DFT results

With r²SCAN, we obtain for an O atom (bonded to 3 Ga; 3.88 Å from the defect) at an O vacancy (charge +2; the missing O was bonded to 1 In and 2 Zn; nearest metals In at 2.2 Å, Zn at 2.4 Å, Zn at 2.5 Å, Ga at 2.7 Å and Ga at 2.8 Å) in non-crystalline InGaZnO4 (remark: not checked against measurements; a learned potential made the glass; without the cell's charged background, about 0.2 eV higher per unit of positive charge; with the core hole its sign may differ) an initial-state O 1s binding-energy shift (relative to its element's mean in the defect-free film) of 0.92 eV and an initial-state O 1s binding-energy shift (relative to the same atom without the defect) of 0.02 eV.